Calculated properties

At the r2SCAN level, hexagonal Zr4SbAsP2 (#187) shows an average QTAIM atomic volume of Zr of 14.4 Å3, an average QTAIM atomic volume of Sb of 31.2 Å3, an average QTAIM atomic volume of As of 26.8 Å3 and an average QTAIM atomic volume of P of 23.8 Å3. At the r²SCAN+rVV10 level, SnSiSe3 (P-31m) shows an average QTAIM atomic volume of Sn of 20.6 Å3, an average QTAIM atomic volume of Si of 10.6 Å3 and an average QTAIM atomic volume of Se of 32.2 Å3. At the r2SCAN level, orthorhombic WIrP (#62) shows an average QTAIM atomic volume of W of 13.8 Å3, an average QTAIM atomic volume of Ir of 16.1 Å3 and an average QTAIM atomic volume of P of 11.8 Å3. At the r2SCAN level, tetragonal YAgGa6 (#123) shows an average QTAIM atomic volume of Y of 18.0 Å3, an average QTAIM atomic volume of Ag of 19.2 Å3 and an average QTAIM atomic volume of Ga of 19.3 Å3. According to r²SCAN+rVV10, monoclinic RbAgSe3 (#15) has an average QTAIM atomic volume of Rb of 28.3 Å3, an average QTAIM atomic volume of Ag of 24.3 Å3 and an average QTAIM atomic volume of Se of 31.1 Å3. At the r2SCAN level, La2PtZn2 (C2/m) shows an average QTAIM atomic volume of La of 24.7 Å3, an average QTAIM atomic volume of Pt of 28.5 Å3 and an average QTAIM atomic volume of Zn of 22.8 Å3. According to r2SCAN, orthorhombic Y5Sn13 (#71) has an average QTAIM atomic volume of Y of 17.2 Å3 and an average QTAIM atomic volume of Sn of 29.9 Å3. According to r2SCAN, tetragonal SrAu2GaAl (#129) has an average QTAIM atomic volume of Sr of 18.7 Å3, an average QTAIM atomic volume of Au of 30.5 Å3, an average QTAIM atomic volume of Ga of 17.5 Å3 and an average QTAIM atomic volume of Al of 9.5 Å3. According to r2SCAN, hexagonal EuYbSn (#194) has an average QTAIM atomic volume of Eu of 24.0 Å3, an average QTAIM atomic volume of Yb of 20.2 Å3 and an average QTAIM atomic volume of Sn of 46.2 Å3. At the r2SCAN level, tetragonal Y3CrPd12 (#123) shows an average QTAIM atomic volume of Y of 13.1 Å3, an average QTAIM atomic volume of Cr of 11.2 Å3 and an average QTAIM atomic volume of Pd of 17.9 Å3. According to r2SCAN, tetragonal RbTl2PaF8 (#119) has an average QTAIM atomic volume of Rb of 25.2 Å3, an average QTAIM atomic volume of Tl of 29.8 Å3, an average QTAIM atomic volume of Pa of 14.9 Å3 and an average QTAIM atomic volume of F of 15.4 Å3. According to r2SCAN, CrPdAs (P-62m) has an average QTAIM atomic volume of Cr of 11.1 Å3, an average QTAIM atomic volume of Pd of 17.6 Å3 and an average QTAIM atomic volume of As of 18.0 Å3.